DFT results

DFT (LDA) run on Al7P2As5 (space group No. 8), neutral As vacancy defect (site 3 of 5), supercell of 42 atoms (remark: doubtful: the moment doesn't fit the electron count, so bands are partly filled on this k-mesh) finished: net spin moment of the cell = 0.500 μB, largest spin moment on one atom = 0.109 μB
r2SCAN+D3(BJ) run on NaH2I (space group P21/m), sheet, 3 layers finished: ionization potential = 6.17 eV
PBEsol+DMFT run on Zr3Sc5Fe2Co6 (space group C2) finished: largest lasting moment of a d shell in the paramagnet = 0.342 μB, largest instantaneous moment of a d shell = 1.696 μB, mass enhancement of the quasiparticles = 1.620
rMGGAC run on Sr2Pd2Ga (space group Immm), (100) surface, 6.5 Å film finished: work function = 2.57 eV
DFT-PBEsol run on Sr4Sb2O (space group No. 107), (100) face, 4.9 Å thick finished: ionization potential = 2.52 eV
DFT-r2SCAN run on LaScNi2Ga2 (space group P-3m1), (10-10) surface, 14.7 Å film finished: mean distance to the nearest neighbour = 2.513 Å, distance between the film's outermost nuclei = 12.76 Å, shortest distance between two atoms = 2.291 Å
r2SCAN+D3(BJ)-ATM+SOC run on BaRh6Si4 (space group No. 187), Sn incorporated on the Si sublattice (9-fold site), 8.33% Sn-doped finished: density of states within about 0.4 eV of the Fermi level = 0.357 states/eV per atom
HSE06+D3(BJ) run on V2O5 (space group P21/c) finished: calculated widest gap near the Fermi level = 3.708 eV, calculated gap between filled and empty levels = 3.708 eV [lab value: V2O5 (phase not stated): optical gap 2.2 eV (undoped)]
DFT-HSE06 run on K2PdF3Br (space group No. 38), (010) face, 14.8 Å thick finished: surface energy = 0.35 J/m²
PET-OMat-S (machine-learned potential) run on MnPt2Al (space group No. 123), (110) face, 8.0 Å thick (remark: not the ground state) finished: surface energy = 1.53 J/m²
DFT (LDA) run on AlSiP3 (space group No. 62), (001) face, 12.1 Å thick finished: ionization potential = 5.29 eV
PET-MAD-S 1.6 (machine-learned potential) run on CaMg8Rh4 (space group No. 139) finished: formation energy = -0.37 eV per atom
OFR2 run on Ni2CuAl (space group No. 119), Au incorporated on the Ni sublattice (site 1 of 2), site fraction 1/16 finished: density of states within about 0.4 eV of the Fermi level = 0.680 states/eV per atom
DFT-PBEsol run on Ti2AlC MAX phase (space group P63/mmc), Ir substituting for Al, 1 in 8 finished: density of states within about 0.4 eV of the Fermi level = 0.534 states/eV per atom
DFT (LDA) run on Hf2VC3 (space group No. 164), (10-10) face, 8.2 Å thick finished: work function = 3.56 eV
r2SCAN+rVV10 run on Ru3Ir2Co (space group No. 164), (10-10) face, 9.2 Å thick finished: density of states within about 0.2 eV of the Fermi level = 1.143 states/eV per atom, spin polarisation near the Fermi level = -5.16 %, largest spin moment on one atom = 1.994 μB
PBEsol+DMFT run on VWRu, (100) film, about 8 Å thick, with Fe for the outermost Ru finished: largest lasting moment of a d shell in the paramagnet = 2.096 μB, largest instantaneous moment of a d shell = 2.504 μB
DFT-PBEsol run on Ti2PdSi2 (space group No. 127) finished: formation energy = -0.87 eV per atom
rVV10 run on Hf3NbS8 (space group P-3m1), neutral Nb interstitial, 36-atom cell (remark: doubtful: the cells may differ in a second way, such as a distortion that only some of them made, so their differences needn't come from the stated change) finished: density of states within about 0.4 eV of the Fermi level = 0.214 states/eV per atom
DFT-PBEsol run on InAl2 (space group No. 164), (11-20) face, 4.5 Å thick (remark: doubtful) finished: density of states within about 0.2 eV of the Fermi level = 0.545 states/eV per atom
r2SCAN+SOC run on NbMo4SSe9, neutral Nb-on-Mo antisite defect (next to 6 Se) in a sheet, 30-site supercell, all Δμ = 0 relative to the elemental phases (remark: doubtful: it includes the strain energy of another functional's geometry) finished: formation energy = -0.64 eV
DFT-PBEsol run on CuZnAs (space group No. 36), S incorporated on the As sublattice, site fraction 1/8 (remark: doubtful: this method may have relaxed the cell to another structure than the given one) finished: density of states within about 0.4 eV of the Fermi level = 0.173 states/eV per atom
MACE-MPA-0 (machine-learned potential) run on Ti3Pt3Ge2Si (space group No. 44) finished: volume = 17.7 Å³ per atom
N12 run on Sc4Zr (space group No. 87), (110) face, 15.2 Å thick finished: density of states within about 0.2 eV of the Fermi level = 1.639 states/eV per atom
PET-OMat-S (machine-learned potential) run on TiAu8 (space group No. 139) finished: elastic constant C44 = 24.87 GPa, highest zone-centre vibration of the computed cell = 182.9 cm⁻¹, Poisson's ratio (Hill average) = 0.437, longitudinal speed of sound in a polycrystal = 3.031 km/s, transverse speed of sound in a polycrystal = 1.014 km/s, elastic Debye temperature = 131.6 K
DFT-PBEsol run on BaMg2LaCo (space group No. 123), neutral Co vacancy defect, 30-site supercell, all Δμ = 0 relative to the elemental phases finished: formation energy = -0.01 eV
r2SCAN-L run on Nb2TaW6 (space group No. 12) finished: density of states within about 0.4 eV of the Fermi level = 0.476 states/eV per atom
DFT-r2SCAN run on CuI2O6 (space group P21), F substituting for O (site 3 of 6), 1 in 24 finished: lattice constant a = 5.610 Å, lattice constant b = 5.064 Å, lattice constant c = 9.333 Å, mean distance from the doped site to its 2 nearest neighbours = 2.083 Å, change in volume per atom = 0.098 %
DFT-PBEsol run on Ga2AlPAs2 (space group No. 156), neutral As vacancy defect (site 3 of 4), 48-site supercell, all Δμ = 0 relative to the elemental phases finished: formation energy = 3.62 eV
DFT-HSE06 run on LaPt6Ge3Si (space group No. 187), Al incorporated on the Pt sublattice (11-fold site), site fraction 1/18 finished: density of states within about 0.4 eV of the Fermi level = 0.307 states/eV per atom
vdW-DF-cx run on Nb5C2 (space group No. 15) finished: density of states within about 0.4 eV of the Fermi level = 0.655 states/eV per atom
HISS run on YbPt3 (space group Pm-3m) finished: density of states within about 0.2 eV of the Fermi level = 1.143 states/eV per atom, mean Fermi velocity = 3.186 10⁵ m/s